DFT results

We ran r2SCAN+rVV10 on rock-salt gadolinium monoantimonide and found that its mass density is 7.64 g/cc, its energy relative to the most stable decomposition products is -214 meV per atom, its atomisation energy per atom is 4.90 eV atom⁻¹ and its DOS at the Fermi level is 0.12 per eV per atom.

We ran r2SCAN+rVV10 on Bi7PtSb24Se48 (P1) and found that its mass density is 6.13 g/cc, its energy relative to the most stable decomposition products is 42 meV per atom, its atomisation energy per atom is 3.05 eV atom⁻¹ and its DOS at the Fermi level is 0.15 per eV per atom.

We ran r²SCAN on Mg5Ta3N8 (R-3m) and found that its mass density is 7.78 g/cc, its energy relative to the most stable decomposition products is 36 meV per atom, its atomisation energy per atom is 5.72 eV atom⁻¹ and its DOS at the Fermi level is 0.16 per eV per atom.

When KNaO (P4/nmm) is calculated with r2SCAN+rVV10, the mass density is 2.72 g/cc, the energy relative to the most stable decomposition products is -5 meV per atom and the atomisation energy per atom is 2.94 eV atom⁻¹.

We ran r2SCAN+rVV10 on ordered Ga0.5Al0.5Sb (I-42d) and found that its mass density is 4.90 g/cc, its energy relative to the most stable decomposition products is 3 meV per atom and its atomisation energy per atom is 3.31 eV atom⁻¹.

When HgInAsTe (R3m) is calculated with r2SCAN+rVV10, the mass density is 6.88 g/cc, the energy relative to the most stable decomposition products is 26 meV per atom, the atomisation energy per atom is 2.47 eV atom⁻¹ and the DOS at the Fermi level is 0.01 per eV per atom.

We ran r²SCAN on La2Cu2Sn (P4/mbm) and found that its mass density is 7.30 g/cc, its energy relative to the most stable decomposition products is 69 meV per atom, its atomisation energy per atom is 4.24 eV atom⁻¹ and its DOS at the Fermi level is 0.55 per eV per atom.

We ran r2SCAN+rVV10 on Ag2MgGeTe4 (I-42m) and found that its mass density is 5.43 g/cc, its energy relative to the most stable decomposition products is 34 meV per atom and its atomisation energy per atom is 3.04 eV atom⁻¹.